{"formula": "silicon(IV) oxide", "case": "(0001) thin film, roughly 9 angstroms thick", "xc": "WC", "EA [eV]": 4.7}